DFT results

Within r2SCAN+rVV10, rock-salt CaSe (space group Fm-3m) (600 K) is found to have a phonon frequency at 50% of cumulative κ_lat (grain size 100 nm) of 100 cm⁻¹ and a phonon frequency at 90% of cumulative κ_lat (grain size 100 nm) of 142 cm⁻¹.
Within r2SCAN+U, MgFeF5 (space group P21/c) (at 300 K) is found to have a phonon frequency at 50% of cumulative κ_lat (grain size 100 nm) of 69 cm⁻¹ and a phonon frequency at 90% of cumulative κ_lat (grain size 100 nm) of 305 cm⁻¹.
HfVBr6 (space group P-31m) (at 300 K) was studied in r2SCAN+U+rVV10, where its phonon frequency at 50% of cumulative κ_lat (grain size 100 nm) equals 36 cm⁻¹ and its phonon frequency at 90% of cumulative κ_lat (grain size 100 nm) equals 102 cm⁻¹.
pyrite-type MgTe₂ (space group Pa-3) (600 K) was studied in r2SCAN+rVV10, where its phonon frequency at 50% of cumulative κ_lat (grain size 100 nm) equals 55 cm⁻¹ and its phonon frequency at 90% of cumulative κ_lat (grain size 100 nm) equals 85 cm⁻¹.
Within r2SCAN+U, Ba₂NiB₂O₆ (space group C2/m) (600 K) is found to have a phonon frequency at 50% of cumulative κ_lat (grain size 100 nm) of 69 cm⁻¹ and a phonon frequency at 90% of cumulative κ_lat (grain size 100 nm) of 261 cm⁻¹.
Within r2SCAN+rVV10, Ba₂GdCl₇ (barium gadolinium chloride) (space group P2₁/c) (300 K) is found to have a phonon frequency at 50% of cumulative κ_lat (grain size 100 nm) of 32 cm⁻¹ and a phonon frequency at 90% of cumulative κ_lat (grain size 100 nm) of 146 cm⁻¹.
Within r2SCAN, monoclinic Ta₆S (300 K) is found to have a phonon frequency at 50% of cumulative κ_lat (grain size 100 nm) of 67 cm⁻¹ and a phonon frequency at 90% of cumulative κ_lat (grain size 100 nm) of 178 cm⁻¹.
MgMo₂O₄ (magnesium molybdenum oxide) (space group Fd-3m) (300 K) was studied in r2SCAN+U, where its phonon frequency at 50% of cumulative κ_lat (grain size 100 nm) equals 93 cm⁻¹ and its phonon frequency at 90% of cumulative κ_lat (grain size 100 nm) equals 198 cm⁻¹.
MgMnIn₄Se₈ (magnesium manganese indium selenide) (space group R3m) (600 K) was studied in r2SCAN+rVV10, where its phonon frequency at 50% of cumulative κ_lat (grain size 100 nm) equals 33 cm⁻¹ and its phonon frequency at 90% of cumulative κ_lat (grain size 100 nm) equals 87 cm⁻¹.
Within r2SCAN, SrVSeO6 (space group P-31c) (at 600 K) is found to have a phonon frequency at 50% of cumulative κ_lat (grain size 100 nm) of 70 cm⁻¹ and a phonon frequency at 90% of cumulative κ_lat (grain size 100 nm) of 206 cm⁻¹.
Within r2SCAN+rVV10, CaIn2P2 (space group R-3m) (at 600 K) is found to have a phonon frequency at 50% of cumulative κ_lat (grain size 100 nm) of 61 cm⁻¹ and a phonon frequency at 90% of cumulative κ_lat (grain size 100 nm) of 170 cm⁻¹.
YScS₃ (yttrium scandium sulfide) (space group Pnma) (600 K) was studied in r2SCAN, where its phonon frequency at 50% of cumulative κ_lat (grain size 100 nm) equals 82 cm⁻¹ and its phonon frequency at 90% of cumulative κ_lat (grain size 100 nm) equals 234 cm⁻¹.
Within r2SCAN+U, MnNiO₂F₂ (space group P2/c) (600 K) is found to have a phonon frequency at 50% of cumulative κ_lat (grain size 100 nm) of 118 cm⁻¹ and a phonon frequency at 90% of cumulative κ_lat (grain size 100 nm) of 289 cm⁻¹.
La₂O₂Se (space group P6₃/mmc) (300 K) was studied in r2SCAN, where its phonon frequency at 50% of cumulative κ_lat (grain size 100 nm) equals 83 cm⁻¹ and its phonon frequency at 90% of cumulative κ_lat (grain size 100 nm) equals 135 cm⁻¹.
KSmS₂ (potassium samarium sulfide) (space group R-3m) (600 K) was studied in r2SCAN+rVV10, where its phonon frequency at 50% of cumulative κ_lat (grain size 100 nm) equals 73 cm⁻¹ and its phonon frequency at 90% of cumulative κ_lat (grain size 100 nm) equals 133 cm⁻¹.
InGaAsP (space group R3m) (at 300 K) was studied in r2SCAN+rVV10, where its phonon frequency at 50% of cumulative κ_lat (grain size 100 nm) equals 64 cm⁻¹ and its phonon frequency at 90% of cumulative κ_lat (grain size 100 nm) equals 132 cm⁻¹.